With optPBE-vdW, we obtain for Pt₄Ni₅ [#139] (remark: doubtful: it includes the strain energy of another functional's geometry) a ΔEf of -0.04 eV per atom.
With RPA@r²SCAN, we obtain for CrRu3 [Pmm2] a ΔEf of 0.00 eV per atom.
With rMS-RPBEl, we obtain for V₃SnO₈ [#3] (remark: doubtful: it includes the strain energy of another functional's geometry) a ΔEf of -2.00 eV per atom.
Calculations on Sc2InSbO6 [R3] with LAK (remark: doubtful: it includes the strain energy of another functional's geometry) yield a ΔEf of -2.69 eV per atom.
Calculations on BaCdBiCl [#129] with DFT-PBEsol yield a ΔEf of -1.26 eV per atom.
With PBEsol+D3(BJ), we obtain for Sb₄Se₃ [#166] (remark: doubtful: it includes the strain energy of another functional's geometry) a ΔEf of -0.15 eV per atom.
Calculations on C8H7AsO2 [P21] with rVV10 yield a ΔEf of -0.17 eV per atom.
Calculations on MgAs₂O₆ [#113] with SevenNet-0 (machine-learned potential) yield a ΔEf of -1.48 eV per atom.
With r²SCAN+SOC, we obtain for TiTa₂W₅ [#6] (remark: doubtful: it includes the strain energy of another functional's geometry) a ΔEf of -0.04 eV per atom.
With DFT (LDA), we obtain for SnGe₂Se₃ [#11] (remark: doubtful: it includes the strain energy of another functional's geometry) a ΔEf of -0.25 eV per atom.
Calculations on Mn5Si3-type Y₅Si₃ with DFT (r2SCAN) yield a ΔEf of -0.81 eV per atom.
Calculations on In₄TeS₃ [#12] (Cm order with 50% unlike pairs) with DFT-PBEsol (remark: doubtful: it relaxed to a cell whose proportions differ from the given one's by over 8%) yield a ΔEf of -0.45 eV per atom.
With DFT-PBEsol, we obtain for CdMnAu₂ [#225] a ΔEf of -0.05 eV per atom.
Calculations on AlAsO4 [P1] with WC (remark: doubtful: it includes the strain energy of another functional's geometry) yield a ΔEf of -1.60 eV per atom. Measurements on AlAsO4 (P3121) find a formation enthalpy of -1431.1 kJ/mol, or -2.4721 eV/atom (298.15 K).
Calculations on Al₃Se₂ [#166] with DFT (r2SCAN) yield a ΔEf of -0.28 eV per atom.
With DFT (r2SCAN), we obtain for SrCrF4 [I4/mcm] (spins ferromagnetic) a ΔEf of -3.51 eV per atom.